compound; symmetry; method; result
cobalt vanadium rhodium selenide CoVRhSe4; Cm, no. 8; PBEsol+DMFT; "largest long-lived d-shell local moment in the paramagnetic state 1.388 Bohr magnetons; largest instantaneous d-shell magnetic moment 2.165 Bohr magnetons"
Nb4SSe6Te; Cm; PBEsol+DMFT; "largest long-lived d-shell local moment in the paramagnetic state 0.256 Bohr magnetons; largest instantaneous d-shell magnetic moment 1.715 Bohr magnetons; quasiparticle mass enhancement 1/Z 1.162"